crystal & space group & system & method & remark & result \\
\hline
amorphous 1:4:1 indium-gallium-zinc oxide & - & O atom (bonded to 1 In, 1 Ga and 2 Zn; 3.54 Å from the defect) at an O vacancy (charge +2; the missing O was bonded to 3 Ga; nearest metals Ga at 2.0 Å, Ga at 2.1 Å, Ga at 2.2 Å, Ga at 2.9 Å and Ga at 3.5 Å) & LAK on r2SCAN geometries & such values missed their lab check; a learned potential made the glass; includes a lasting rearrangement of the glass & ¹⁷O C_Q -1.97 MHz \\
Ru$_{2}$La$_{5}$ & C2/c & r2SCAN-optimized geometry with lattice parameters b < c < a & DFT (PBEsol) & - & resistivity scaling figure of merit ρλ (constant-λ approximation, from orientation-averaged σ) 28.9 ×10⁻¹⁶ Ω m² \\
fluorinated monoclinic HfO2(-111), with 18.3 F per nm² & - & one impact of a neutral 25 eV Ar atom, incident along the normal, on a line that passes 1.14 Å from F 1.0 Å above the top and 1.30 Å from Hf 0.5 Å below the top, slab at 0 K, at the moment of the greatest force on the projectile & RPBE on r2SCAN geometries & not checked against measurements; one trajectory, not a mean & potential energy relative to the slab at rest and the projectile at infinity 6.24 eV \\
reaction Ru(Cp)* + O* → Ru* + cyclo[CH(O)CHCHCHCH]* on Ru(0001) & - & - & rev-vdW-DF2 & this method puts whole depositions too far uphill & energy change of the surface reaction, each species adsorbed on its own 1.44 eV \\
Ni substituting for W at the Σ9 (114)[1-10] symmetric tilt grain boundary in bcc W & - & coverage of 1 Ni per 0.21 nm² of grain boundary, strained in tension perpendicular to the boundary at 0 K without Poisson contraction, 34-site bicrystal supercell with a smallest lateral dimension of 4.5 Å and boundaries separated by 13 Å & DFT (PBEsol) & not checked against measurements; usually a few % past an instability & ideal tensile strength (ITS, max. normal stress) 31.8 GPa \\
fcc Rh Σ5 (110)/(7$\bar{1}$0)[001] ATGB & - & - & DFT (PBEsol) & not checked against measurements & work of separation per unit area 4.26 J/m2 \\
gas-phase reaction AlMe(OMe)2 → Al(OMe)2 + Me & - & - & a collision-limit estimate on ωB97M(2)//PBE0-D3(BJ) & not checked against measurements & upper bound on log10(k∞/s⁻¹) at 200 °C -21.3; upper bound on log10(k∞/s⁻¹) at 300 °C -14.4; upper bound on log10(k∞/s⁻¹) at 400 °C -9.6 \\
unpassivated GaN(10$\bar{1}$0) surface & - & etch step *NH + HBr(g) → Br (on 1 Ga) + *NH-H (HBr splitting its H-Br bond; once the site has reacted with 1 HBr), A$_{cell}$ = 0.99 nm² & transition-state theory on HSE06-D3(BJ)//r2SCAN+rVV10 & not checked against measurements & log₁₀[r(1 Torr, 250 °C)/s⁻¹] for reaction from the gas phase (r per free site) 4.2; log₁₀[r(1 Torr, 600 °C)/s⁻¹] for reaction from the gas phase (r per free site) 3.8; common logarithm of the rate coefficient in s⁻¹ for crossing the barrier from the adsorbed state at 25 °C 5.4; common logarithm of the rate coefficient in s⁻¹ for crossing the barrier from the adsorbed state at 250 °C 8.3; common logarithm of the rate coefficient in s⁻¹ for crossing the barrier from the adsorbed state at 600 °C 9.8 \\